First-principles data

## Sr2Ir2GaSi (P4mm), neutral Ar interstitial, 24-atom cell, from the pure elements
PET-MAD-S 1.6 (machine-learned potential) results
defect formation energy: 2.31 eV

## Nb<sub>8</sub>Mn (I4/mmm), neutral N at an interstitial site (N<sub>i</sub>), 27-atom cell, Mn-rich
PET-OMat-S (machine-learned potential) results
defect formation energy: -2.10 eV

## Ba<sub>5</sub>Al<sub>5</sub>P (P-6m2), neutral P vacancy (V<sub>P</sub>), 44-atom cell, from the pure elements
r2SCAN results
defect formation energy: 2.87 eV

## Nb<sub>4</sub>B<sub>2</sub>SnS (P-6m2), neutral S vacancy (V<sub>S</sub>), 32-atom cell, from the pure elements
r2SCAN results
defect formation energy: 3.94 eV

## Ca2TiRh4As3 (P-4m2), neutral Rh interstitial, 30-atom cell, from the pure elements
r2SCAN+SOC results
remark: doubtful: it includes the strain energy of another functional's geometry
defect formation energy: 1.41 eV

## PbSi<sub>2</sub>C<sub>3</sub> (P3m1), neutral C vacancy (V<sub>C</sub>) (site 3 of 6), 36-atom cell, from the pure elements
r2SCAN results
defect formation energy: -1.08 eV

## PdZrF6 (R-3), neutral Pd vacancy, 32-atom cell, from the pure elements
PBEsol results
defect formation energy: 0.84 eV

## K<sub>2</sub>NaInP<sub>2</sub> (C2/c), neutral P self-interstitial (P<sub>i</sub>), 24-atom cell, from the pure elements
HSE06 results
remark: doubtful: it includes the strain energy of another functional's geometry
defect formation energy: 1.36 eV